First-principles data

[r2SCAN+rVV10] hydroxylated monoclinic ZrO2(-111), with 4.5 bridging OH per nm², surface Zr atom (bonded to 8 O; 1.9 Å below the adsorbate-free surface's top heavy atom) beside intact adsorbed Si(nPr)(OMe)3, coverage 0.75 per nm² (remark: a bond of the surface opens): shortest Zr–O bond length = 2.08 Å, length of the longest zirconium–oxygen bond = 2.31 Å